Calculated properties

monoclinic HfO2, F_O, defect charge +1, O site with CN = 3, C1 point symmetry by DFT-r2SCAN → ⟨d(F–Hf)⟩ over 2 Hf neighbors of the defect F 2.166 Å, net integrated spin magnetization 0 Bohr magnetons